| Crystal | System | Method | Remark | Overall reaction energy from the free gas molecule and guest-free glass to the product (negative if downhill) [eV] |
|---|---|---|---|---|
| non-crystalline HfO2 | reaction Hf-O + HCl → Hf-Cl + H-O of one molecule with one Hf-O bond, at one 2.21 Å bond picked for a low transition state, with the attacked Hf bonded to 7 O, and the leaving O to 3 Hf at angles of 93° and 122° to the bond | r2SCAN on r2SCAN+rVV10 geometries | the same calculation in r2SCAN+rVV10 missed its lab check on reaction energies; a learned potential made the glass; other bonds change too; the search is unsure in glasses with a metal; the molecule falls apart with no barrier; the attacked bond doesn't fully break; includes a lasting rearrangement of the glass | 1.09 |